At the DFT-HSE06 level, a thin film exposing the (11-20) face of Pt2ZnGe2 (~9 Å thick, indexed on the ordered crystal's axes, outermost Pt replaced by Pd) shows an electron work function of 4.49 eV.
At the DFT-r2SCAN level, the Y5Zn (110) surface (P4/mmm, No. 123) (10.0 Å thick) shows an electron work function of 2.88 eV.